Formula	Symmetry	System	Theory	Remark	Density of states within about 0.4 eV of the Fermi energy [states/eV per atom]
V5S4	No. 87	bromine substituting for sulfur, sublattice concentration 1/12	DFT-HSE06	-	0.431
Ti2AlN	No. 160	neutral native aluminum interstitial, cell size N_atoms = 28	HSE12	doubtful: the cell, or its vacuum, may be too small for this result	0.251